DFT results

When tetragonal NiFeTe2 (space group P-4m2) is calculated with r²SCAN+rVV10, the states at Fermi level with spin-orbit coupling is 0.82 per eV per atom.
We ran r²SCAN+rVV10 on orthorhombic AuSbSe (space group Pmn2_1) and found that its states at Fermi level with spin-orbit coupling is 0.19 per eV per atom.